With r2SCAN meta-GGA, we obtain for a (111)-oriented surface of diruthenium phosphide (space group Fm-3m) a work function φ of 4.7 eV. Calculations on a (112)-oriented surface of iron aluminum germanide Fe2AlGe (space group I4/mmm) with r2SCAN meta-GGA yield a work function φ of 4.4 eV. Calculations on a (10-13)-oriented surface of rhenium iron boride Re2FeB (space group P6_3/mmc) with r2SCAN meta-GGA yield a work function φ of 4.9 eV. Calculations on the (01-1) surface of Bi6RuO12 (space group P-1) with r2SCAN meta-GGA yield a work function φ of 4.5 eV. Calculations on the (122) surface of FeCo2B (space group Pnma) with r2SCAN meta-GGA yield a work function φ of 4.7 eV. Calculations on a (104)-oriented surface of Co-Pd-Pt compound Co6PdPt (space group P4/mmm) with r2SCAN meta-GGA yield a work function φ of 4.9 eV. Calculations on the (110) surface of LiNiPd2 (space group P4/mmm) with GGA-PBEsol yield a work function φ of 4.2 eV. With r2SCAN meta-GGA, we obtain for a (221)-oriented surface of B2 TiTc a work function φ of 4.0 eV.